HISS run on Sb2Se3 (space group P21/m), (010) surface, 4.0 Å film finished: calculated band gap = 2.6 eV [observed: bulk Sb2Se3 (phase not stated): band gap 1.2 eV (direct, approximate)]
PET-MAD-S 1.6 (machine-learned potential) run on Mg2Pb2Se3Te (space group P1), neutral magnesium vacancy (next to 5 Se and 1 Te), 32-atom cell, from the pure elements finished: defect formation energy = 2.7 eV
r2SCAN run on Sr3Bi2 (space group R-3c) finished: lattice constant a = 8.574 Å, lattice constant c = 21.84 Å
PBEsol+DMFT run on Cs2Cu2CrTe4 (space group C2/m) finished: largest lasting moment of a d shell in the paramagnet = 3.524 μB, largest instantaneous moment of a d shell = 3.715 μB
r2SCAN run on Cd3Zn4S4Se3 (space group R3m), neutral interstitial oxygen atom, 42-atom cell finished: largest shift of a host atom = 1.296 Å
r2SCAN run on NpIr2Si2 (space group P4/nmm) (remark: not the ground state) finished: density of states within about 0.2 eV of the Fermi level = 0.727 states/eV per atom, spin polarisation near the Fermi level = 45.73 %, largest spin moment on one atom = 3.523 μB
PBEsol run on AgFeRh4Al2 (space group P4/mmm) finished: lattice constant a = 4.205 Å, lattice constant c = 6.184 Å, density = 9.555 g/cm³, mean distance to the nearest neighbour = 2.583 Å, mean distance from Al to its 8 nearest neighbours = 2.611 Å
r2SCAN+SOC run on Y5BSe4 (space group I4/m), neutral antisite selenium on the boron sublattice, 40-atom cell finished: density of states within about 0.4 eV of the Fermi level = 0.357 states/eV per atom